Q: What does DFT-PBEsol give for the (11-20) surface of ScAlN2 (space group P3m1) (10.0 Å film) (remark: doubtful: it includes the strain energy of another functional's geometry)?
A: The surface energy is 1.50 J/m2.

Q: What does DFT-PBEsol give for FeTeSe (space group Pmn21)?
A: The volume is 18.1 Å³/atom.

Task: estimate the LAK result for CaMgF4 (space group #109).
Answer: volume 13.3 Å³/atom

Task: estimate the r²SCAN+rVV10 result for a neutral vacancy on the tellurium sublattice (VTe) (next to 2 Hg and 4 Pb) in Pb3HgSeTe3 (space group #38) (32 atoms/cell).
Answer: calculated gap between filled and empty levels 0.000 eV

Task: estimate the SevenNet-0 (machine-learned potential) result for FeNiGeSi (space group #4).
Answer: shear modulus (Hill average) 41.36 GPa, Young's modulus (Hill average) 113.6 GPa, Poisson's ratio (Hill average) 0.373, longitudinal speed of sound in a polycrystal 5.229 km/s, transverse speed of sound in a polycrystal 2.350 km/s and elastic Debye temperature 345.3 K

Task: estimate the DFT-PBE result for a phosphorus-for-carbon substitution (PC) in LaB5C (space group #99) (site fraction 1/4) (remark: doubtful).
Answer: substitution energy 2.03 eV

Q: What does DFT (LDA) give for a neutral Y vacancy in YGa2 (space group P6/mmm) (24-atom cell, Y-rich) (remark: doubtful: it includes the strain energy of another functional's geometry)?
A: The formation energy is 4.07 eV.

Q: What does LAK give for a nanosheet of tetragonal PbO (2 layers thick)?
A: The electron affinity is 1.99 eV.

Task: estimate the DFT-PBE result for Hf5C2N3 (space group C2/m) (remark: doubtful: it includes the strain energy of another functional's geometry).
Answer: formation energy -1.61 eV/atom

Task: estimate the revPBE+D3(BJ) result for Zn4CdS3Se2 (space group #8).
Answer: hole mass (harmonic mean over directions) 0.301 m_e

Q: What does PBE0 give for neutral antisite osmium on the phosphorus sublattice (OsP) in marcasite-type OsP2 (24 atoms/cell) (remark: doubtful: the moment doesn't fit the electron count, so bands are partly filled on this k-mesh)?
A: The calculated gap between filled and empty levels is 0.000 eV, the net spin moment of the cell is 1.25 μB and the largest spin moment on one atom is 0.990 μB.

Task: estimate the DFT-HSE06 result for a (010)-oriented surface of FeAsS (space group #14) (d_slab = 5.6 Å) (remark: doubtful).
Answer: electron affinity 4.37 eV

Task: estimate the MS2 result for Sb substituting for Ge in GeFe2O4 (space group I41/amd) (1 in 4).
Answer: density of states within about 0.4 eV of the Fermi level 0.338 states/eV per atom, spin polarisation near the Fermi level -80.51 %, net spin moment of the cell 32.01 μB and largest spin moment on one atom 3.651 μB

Q: What does LAK give for a tellurium-for-phosphorus substitution (TeP) (site 1 of 2) in In3P2Sb (space group #156) (site fraction 1/8) (remark: doubtful: it includes the strain energy of another functional's geometry)?
A: The substitution energy is 0.55 eV.

Task: estimate the DFT-PBE result for TiNiGeSi (space group Pmn21).
Answer: density of states within about 0.2 eV of the Fermi level 0.331 states/eV per atom

Q: What does WC give for Al6O (space group #166) (remark: doubtful: it includes the strain energy of another functional's geometry)?
A: The formation energy is -0.43 eV/atom.